Mn₃Co (space group Pm3̄m) | SCAN (remark: doubtful: it includes the strain energy of another functional's geometry) | E_f 0.36 eV per atom
NaPb₂ReO₆ (space group Fm3̄m) | GGA-PBEsol | E_f -1.43 eV per atom
Mo₃CrN₄ (space group P6̄m2) | r2SCAN meta-GGA (remark: doubtful: it includes the strain energy of another functional's geometry) | E_f -0.46 eV per atom
SnBiSbTe4 (space group R3m), sheet, 1 layer | vdW-DF-cx | E_f -0.17 eV per atom
ordered Sc₀.₅In₀.₅N (space group C2/m) | GGA-PBE | E_f -0.76 eV per atom
ordered Si₁.₅Ge₀.₅N₂O (space group P1) | DFT-LDA | E_f -1.70 eV per atom
Au₆CdZrSe₆ (space group R3) | GGA-PBEsol | E_f -0.24 eV per atom
CaZn₂As₂ (space group P3̄m1) | PET-MAD-S 1.6 (machine-learned potential) | E_f -0.81 eV per atom
PbSiGeC (space group I2₁2₁2₁) | r2SCAN meta-GGA (remark: doubtful: it includes the strain energy of another functional's geometry) | E_f 0.56 eV per atom
NaBiF₄ (space group R3̄m) | PBEsol+D3(BJ) | E_f -2.64 eV per atom
PdTa₂S₂Se₄ (space group Cm), two-dimensional (2D) nanosheet, 1 monolayer | GGA-PBEsol (remark: doubtful: it includes the strain energy of another functional's geometry) | E_f -0.73 eV per atom
TiNbO₄ (space group Cmmm) | GGA-PBE (remark: doubtful: it includes the strain energy of another functional's geometry) | E_f -2.74 eV per atom
SrHfSi₃O₉ (space group P6̄c2) | LAK (remark: doubtful: it includes the strain energy of another functional's geometry) | E_f -3.38 eV per atom
Na3As-type Na₃P | GGA-PBEsol | E_f -0.34 eV per atom; vs experiment: formation enthalpy -32 kcal/mol, or -0.347 eV/atom (Na3As type)
gamma-Ge₃N₄ (space group Fd3̄m) | revPBE+D3 (remark: doubtful: it includes the strain energy of another functional's geometry) | E_f 0.07 eV per atom; vs experiment: Ge3N4 (phase not stated): formation enthalpy -61.9 kJ/mol (298 K)
Zr2CN (space group P4/mmm) | PET-OMat-S (machine-learned potential) | E_f -1.42 eV per atom